Calculated properties

hydroxylated monoclinic HfO$_{2}$($\bar{1}$11), 2.3 terminal and 2.3 bridging OH groups per square nanometre, recoil ejection of H from the surface, T = 0 K, cell area A = 1.31 nm², outward recoil ⊥ surface, outermost H bound to 1 surface O; r2SCAN+rVV10 on r2SCAN geometries (remark: not checked against measurements); energy required to fully detach neutral H without re-optimisation of any atomic positions: 5.07 eV
rearranged form of amorphous Al2O3 with F, recoil ejection of F from the surface, kick along the outward normal to the F atom, which has 1 F-Al bond to the surface and is outermost, 1.11 nm² cell at 0 K; r²SCAN (remark: not checked against measurements; a learned potential made the glass); energy required to fully detach neutral F without re-optimisation of any atomic positions: 7.04 eV
Si0.5Ge0.5(100)-(2×1), with one H on each dimer atom, recoil ejection of Si from the surface, kick along the outward normal to the Si atom, which has 3 Si-Ge and 1 Si-Si bonds to the surface and lies 2.69 Å below the highest atom, 1.22 nm² cell at 0 K; PBEsol on r2SCAN geometries (remark: not checked against measurements); energy required to fully detach neutral Si without re-optimisation of any atomic positions: 8.59 eV
Ru(0001), with a quarter layer of O in hcp hollows (2×2), recoil ejection of Ru from the surface, Ru kicked along the outward surface normal, bonded to the surface by 10 Ru-Ru and 1 Ru-O bonds, 1.14 Å beneath the topmost atom, 1.01 nm² supercell, T = 0 K; r2SCAN+rVV10 on r2SCAN geometries (remark: the same calculation in r2SCAN missed its lab check on differences between elements' cohesive energies); energy required to fully detach neutral Ru without re-optimisation of any atomic positions: 9.01 eV
clean (100) surface of iron, recoil ejection of Fe from the surface, Fe at the very top of the surface launched straight out along the normal, 9×Fe-Fe bonds, A = 0.65 nm², T = 0 K; r²SCAN (remark: this method missed its lab check on differences between elements' cohesive energies); energy required to fully detach neutral Fe without re-optimisation of any atomic positions: 5.42 eV
Br/Al(110) at a coverage of 8.9 atoms/nm², recoil ejection of AlBr2 from the surface, AlBr$_{2}$ launched as a whole along the outward normal, its Al having 2 bonds to surface Br and lying 1.16 Å below the outermost atom, 0.90 nm² surface cell, T = 0 K; RPBE on r2SCAN geometries (remark: the same calculation in r2SCAN missed its lab check on differences between elements' cohesive energies); neutral AlBr$_{2}$ removal energy at frozen geometry: 2.13 eV
initially bare TiN(100), with N replaced by 2 O at 8.4 per nm², recoil ejection of Ti from the surface, Ti recoil perpendicular to and away from the surface, site 0.61 Å below the outermost atom, 4 Ti–O surface bonds, cell area 0.71 nm², 0 K; r2SCAN+rVV10 on r2SCAN geometries (remark: not checked against measurements; the free atom's calculated spin isn't the real one's); energy required to fully detach neutral Ti without re-optimisation of any atomic positions: 15.34 eV
Cl-modified Ge(100) (9.4 Cl atoms/nm² added to the clean p(2×2) buckled-dimer surface), recoil ejection of GeCl3 from the surface, GeCl$_{3}$ recoiling as a unit along the outward normal, bound to the surface by 1 Ge–Ge bond, its Ge initially 1.39 Å below the uppermost atom, 1.28 nm² supercell at 0 K; r2SCAN+rVV10 on r2SCAN geometries (remark: the same calculation in r2SCAN missed its lab check on differences between elements' cohesive energies); neutral GeCl$_{3}$ removal energy at frozen geometry: 2.54 eV
initially bare Cu(111), then modified (added O: 9.1 per nm²), recoil ejection of Cu from the surface, kick along the outward normal to the Cu atom, which has 6 Cu-Cu and 2 Cu-O bonds to the surface and lies 0.75 Å below the highest atom, 0.66 nm² cell at 0 K; RPBE on r2SCAN geometries (remark: the same calculation in r2SCAN missed its lab check on differences between elements' cohesive energies); energy required to fully detach neutral Cu without re-optimisation of any atomic positions: 4.17 eV
Cl-modified Si(100) (13.5 Cl atoms/nm² added to the clean p(2×2) buckled-dimer surface), recoil ejection of SiCl3 from the surface, SiCl$_{3}$ recoiling as a unit along the outward normal, bound to the surface by 1 Si–Si bond, its Si initially 1.88 Å below the uppermost atom, 1.18 nm² supercell at 0 K; HSE06 on r2SCAN geometries (remark: the same calculation in r2SCAN missed its lab check on differences between elements' cohesive energies); neutral SiCl$_{3}$ removal energy at frozen geometry: 2.57 eV
amorphous InGaZnO$_{4}$ loaded with 6.0 nm⁻² HF, starting from the bare surface, recoil ejection of F from the surface, outward normal recoil of F (1 F-Zn, 1 F-In surface bonds, depth 0.38 Å below the top atom), cell area 1.16 nm², 0 K; RPBE on r2SCAN geometries (remark: not checked against measurements; a learned potential made the glass); energy required to fully detach neutral F without re-optimisation of any atomic positions: 5.20 eV
siloxane-reconstructed bare α-quartz SiO$_{2}$(0001) after addition of HF at 4.9 nm⁻², recoil ejection of Si(OH)2 from the surface, Si(OH)$_{2}$ launched as a whole along the outward normal, its Si having 2 bonds to surface O and lying 1.32 Å below the outermost atom, 1.44 nm² surface cell, T = 0 K; RPBE on r2SCAN geometries (remark: not checked against measurements); neutral Si(OH)$_{2}$ removal energy at frozen geometry: 10.00 eV
adsorbate-free ZnO(10$\bar{1}$0) (wurtzite), recoil ejection of Zn from the surface, Zn recoil perpendicular to and away from the surface, site 0.34 Å below the outermost atom, 3 Zn–O surface bonds, cell area 1.34 nm², 0 K; PBEsol on r2SCAN geometries (remark: not checked against measurements); energy required to fully detach neutral Zn without re-optimisation of any atomic positions: 6.28 eV
F/W(110) at a coverage of 7.1 atoms/nm², recoil ejection of W from the surface, W kicked along the outward surface normal, bonded to the surface by 10 W-W and 2 W-F bonds, 1.55 Å beneath the topmost atom, 0.85 nm² supercell, T = 0 K; r²SCAN (remark: this method missed its lab check on differences between elements' cohesive energies; the free atom's calculated spin isn't the real one's); energy required to fully detach neutral W without re-optimisation of any atomic positions: 9.70 eV
initially bare β-Si3N4(10-10), then modified (2 N replaced by 3 O: 3.0 per nm²), recoil ejection of Si from the surface, kick along the outward normal to the Si atom, which has 1 Si-N and 3 Si-O bonds to the surface and lies 1.04 Å below the highest atom, 1.32 nm² cell at 0 K; r²SCAN (remark: not checked against measurements); energy required to fully detach neutral Si without re-optimisation of any atomic positions: 18.37 eV
initially bare MgO(100), with O replaced by 2 Cl at 0.7 per nm², recoil ejection of Mg from the surface, outward normal recoil of Mg (4 Mg-O, 1 Mg-Cl surface bonds, depth 2.45 Å below the top atom), cell area 1.41 nm², 0 K; r²SCAN (remark: not checked against measurements); energy required to fully detach neutral Mg without re-optimisation of any atomic positions: 10.42 eV
AlN(0001), with three F for every four top Al atoms, recoil ejection of AlF from the surface, kick along the outward normal to the group AlF as a whole, which has 3 Al-N bonds to the surface and whose Al lies 1.67 Å below the highest atom, 1.00 nm² cell at 0 K; RPBE on r2SCAN geometries (remark: not checked against measurements); neutral AlF removal energy at frozen geometry: 8.19 eV
initially bare cubic TaN(100), then modified (N replaced by O: 10.4 per nm²), recoil ejection of O from the surface, primary knock-on atom O in the topmost position, 2 O–Ta bonds to the slab, directed along the normal toward vacuum, 0.77 nm² cell, 0 K; r²SCAN (remark: not checked against measurements); energy required to fully detach neutral O without re-optimisation of any atomic positions: 8.72 eV